First-principles data

- LiNbO3-type LiTaO3, neutral Li_i defect, 40-atom host supercell: DFT-LDA (remark: doubtful) net spin moment of the cell 0.014 μB, largest spin moment on one atom 0.003 μB
- MgZnGa4O8 (F-43m), neutral Ga vacancy, 28-atom cell: GGA-PBEsol net spin moment of the cell 3.001 μB, largest spin moment on one atom 0.393 μB
- Al3GaN4 (Pm-3m), neutral Va_Al defect, 32-atom host supercell: DFT-LDA (remark: doubtful: the moment doesn't fit the electron count, so bands are partly filled on this k-mesh) net spin moment of the cell 1.661 μB, largest spin moment on one atom 0.157 μB
- K3TaO8 (I-42m), Sr_K defect (4-fold site), 1/6 substitution: r²SCAN+rVV10 net spin moment of the cell 1 μB, largest spin moment on one atom 0.118 μB
- willemite-II Si3N4 (I-43d), S substituting for N, 1 in 16: GGA-PBE (remark: doubtful) net spin moment of the cell 0.481 μB, largest spin moment on one atom 0.017 μB
- GeSi5N8 (Pm), Se substituting for N (site 8 of 8), 1 in 16: GGA-PBEsol net spin moment of the cell 0.983 μB, largest spin moment on one atom 0.120 μB
- defect chalcopyrite ZnAl2Se4, neutral Va_Zn defect, 35-atom host supercell: r²SCAN+D4 net spin moment of the cell 2 μB, largest spin moment on one atom 0.202 μB
- CaMn2Sb2 (P-3m1), Sn_Sb defect, 1/12 substitution: GGA-PBE (remark: doubtful) net spin moment of the cell 0.109 μB, largest spin moment on one atom 3.833 μB